## Ga7As3Sb4 (No. 8), neutral antimony-on-gallium antisite defect (site 4 of 7), cell size N_atoms = 42
r2SCAN results
average outward breathing displacement of the defect's nearest neighbours: 0.239 Å
largest displacement of a host atom: 0.311 Å